Simulation summary

polar o-phase (Pca21) Hf0.5Zr0.5O2 (100) film with 6 layers of metal ions and vacuum on both sides, polar axis c, Hf and Zr in alternate planes, 1×2 cell, bare, doped with 1 Ge for Hf per 51 Å² cell, dopants in the second cation layer at the face with the lower vacuum level before doping; r²SCAN+rVV10 (remark: not checked against measurements); mean effective coordination number of Ge 4.0; mean bond length of Ge 1.785 Å; mean Bader charge of Ge 2.46 e; mean change in the bond vectors far from the dopants 0.05 Å
ferroelectric orthorhombic hafnia, N_O–Va_O, charge 0, spin 1/2, on the O site with 3 Hf at a mean 2.10 Å and the O site with 4 Hf at a mean 2.18 Å, about C1 symmetry, nucleus: N with 4 Hf at 2.07 to 2.21 Å, part of the defect, 4.47 Å from the atom with the most spin; HSE06 (remark: the electron may be partly the host's own; the sign means little, as η is near 1); quadrupole coupling eQVzz/h of ¹⁴N -0.75 MHz; field-gradient asymmetry η 0.93
magnesia, F_O–N_O, ground-state structure at each charge state q; HSE06 (remark: the pair may not be bound; not checked against measurements); relaxation volume (charge +2, Fermi level at the valence band top) 7.8 Å³; relaxation volume (charge +2, Fermi level at the conduction band bottom) 28.5 Å³
fragmentation of a free LaH molecule into La⁺ + H⁻ by inelastic electron scattering; CCSD(T)//ωB97X-D3(BJ) (remark: not checked against measurements; an atom's spin-orbit lowering may be too small); thermochemical threshold energy at 0 K 7.57 eV